Computed values

| compound | symmetry | system | theory | mean atomic volume [Å³/atom] |
|---|---|---|---|---|
| ordered In1.5Ga0.5O3 | R3 | +1.6% biaxial strain in the (10-10) plane | CHGNet 0.3.0 (machine-learned potential) | 13 |